Calculated properties

Te3Se3 [R3] by DFT (r2SCAN) -> crystallographic density Dx 5.25 g/cm^3, E_hull (compound itself excluded from the hull) 7 meV/atom, cohesive energy 2.40 eV atom⁻¹
TaNiB2 [C2/m] by DFT (PBEsol) -> crystallographic density Dx 11.50 g/cm^3, E_hull (compound itself excluded from the hull) 19 meV/atom, density of states at the Fermi level 0.39 per eV per atom; vs experimental value: TaNiB2 (phase not stated): density 10.1 g/cm³
tetragonal NdNi₂Sb₂ [I4/mmm] by DFT (r2SCAN) -> crystallographic density Dx 8.37 g/cm^3, E_hull (compound itself excluded from the hull) 43 meV/atom, density of states at the Fermi level 0.35 per eV per atom
tetragonal Nb₂S [P4/nmm] by rev-vdW-DF2 -> crystallographic density Dx 7.08 g/cm^3, E_hull (compound itself excluded from the hull) 35 meV/atom, density of states at the Fermi level 0.71 per eV per atom
Mg2Ni9Ga8 [P6/mmm] by DFT (r2SCAN) -> crystallographic density Dx 7.42 g/cm^3, E_hull (compound itself excluded from the hull) -2 meV/atom, cohesive energy 3.96 eV atom⁻¹, density of states at the Fermi level 0.35 per eV per atom
rhombohedral Dy₇ScMo₆O₃₀ [R3̄], spin-restricted by r2SCAN+U -> crystallographic density Dx 7.10 g/cm^3
orthorhombic CaCuP₃ [P2₁2₁2₁] by DFT (r2SCAN) -> crystallographic density Dx 3.48 g/cm^3, E_hull (compound itself excluded from the hull) 43 meV/atom, cohesive energy 3.84 eV atom⁻¹
orthorhombic Si₂(CN₂)N₂ [Cmc2₁] by r2SCAN+rVV10 -> crystallographic density Dx 2.25 g/cm^3, E_hull (compound itself excluded from the hull) 101 meV/atom, cohesive energy 6.02 eV atom⁻¹
trigonal TbScSe₂ [P3̄m1] by DFT (r2SCAN) -> crystallographic density Dx 6.67 g/cm^3, E_hull (compound itself excluded from the hull) 55 meV/atom, density of states at the Fermi level 0.58 per eV per atom
hexagonal PtBe₄Al [P6₃mc] by DFT (r2SCAN) -> crystallographic density Dx 7.24 g/cm^3, E_hull (compound itself excluded from the hull) 49 meV/atom, cohesive energy 4.52 eV atom⁻¹, density of states at the Fermi level 0.21 per eV per atom
trigonal MnGe₄Te₂ [P3̄m1] by r2SCAN+rVV10 -> crystallographic density Dx 5.56 g/cm^3, E_hull (compound itself excluded from the hull) 56 meV/atom, cohesive energy 3.66 eV atom⁻¹, density of states at the Fermi level 0.14 per eV per atom
monoclinic hafnium trisulphide [P2₁/m] by r2SCAN+rVV10 -> crystallographic density Dx 5.58 g/cm^3, cohesive energy 5.37 eV atom⁻¹; vs experimental value: density 5.7 g/cm³